Calculated properties

SnTeS4 (No. 12), two-dimensional structure, 3-layer / r²SCAN+D3(BJ) / ionisation energy: 6.0 eV
In5P4Sb (No. 44), (100) surface plane, slab thickness = 8.5 Å / mTASK / ionisation energy: 5.2 eV
ZnTe (zinc telluride) (No. 59), (010) surface plane, slab thickness = 6.6 Å / DFT (r2SCAN) / ionisation energy: 5.5 eV; vs experimental value: ZnTe (F-43m): ionisation energy = 5.79 eV
Ag3BrI2 (No. 44), (100) surface plane, slab thickness = 11.3 Å / TASK / ionisation energy: 6.1 eV
K3NiO2 (No. 136), (100) surface plane, slab thickness = 6.0 Å / hybrid DFT (HSE06) / ionisation energy: 2.8 eV
MgZnO2 (P-4m2), (100) surface, 14.6 Å film / DFT-PBEsol / ionisation energy: 5.6 eV
CsSnS3, (110) surface slab, ≈7-Å-thick layer / hybrid DFT (HSE06) / ionisation energy: 5.8 eV
RaZnPF (No. 129), (101) surface plane, slab thickness = 7.6 Å / DFT (r2SCAN) / ionisation energy: 4.1 eV
In3PAs2 (No. 44), (100) surface plane, slab thickness = 8.5 Å / hybrid DFT (HSE06) / ionisation energy: 5.4 eV
SbSeCl, two-dimensional structure / MS1 (remark: doubtful) / ionisation energy: 5.9 eV
NbAsO5 (niobyl arsenate) (No. 85), (100) surface plane, slab thickness = 13.2 Å / hybrid DFT (HSE06) / ionisation energy: 9.0 eV
Li3Tl2Br5 (C2/m), (010) surface, 4.2 Å film / DFT (r2SCAN) / ionisation energy: 6.7 eV
Cu2O3 (Fdd2), (110) surface, 3.7 Å film / DFT (r2SCAN) / ionisation energy: 6.6 eV
Sb2S3 (antimony(III) sulfide), neutral missing S atom (V_S) (3-fold site) in a sheet, supercell of 30 atoms / DFT-PBEsol / ionisation energy: 5.1 eV
CdZn3S3Se (No. 8), (010) surface plane, slab thickness = 7.8 Å / DFT (LDA) / ionisation energy: 6.3 eV
HfSn3S4Se4 (Cm), sheet, 1 layer / rVV10 (remark: doubtful) / ionisation energy: 6.4 eV
Cd2HgZn2S5 (No. 8), (010) surface plane, slab thickness = 7.9 Å / DFT-PBEsol / ionisation energy: 5.9 eV
Pb3SSe2 (No. 15), (010) surface plane, slab thickness = 19.2 Å / SCAN+rVV10 / ionisation energy: 4.6 eV
cubic potassium germanium fluoride, (110) surface plane, slab thickness = 11.6 Å / WC / ionisation energy: 8.3 eV
Rb2PdO2 (No. 71), (010) surface plane, slab thickness = 12.3 Å / HSE12s / ionisation energy: 3.4 eV
CdSnO3 (cadmium metastannate) (No. 11), (010) surface plane, slab thickness = 9.8 Å / DFT (LDA) / ionisation energy: 6.0 eV
LiBaGaP2 (No. 12), (100) surface plane, slab thickness = 21.6 Å / r²SCAN+D3(BJ)-ATM / ionisation energy: 3.3 eV
SrBiO2Cl (P21/m), (010) surface, 8.4 Å film / DFT (LDA) / ionisation energy: 5.9 eV
NpCl3 (P63/m), (0001) surface, 8.4 Å film / hybrid DFT (HSE06) / ionisation energy: 6.2 eV